DFT results

Q: What does PBEsol give for GaHBr (C2/m)?
A: The mean distance from the Ga site to its 7 nearest neighbours is 3.039 Å.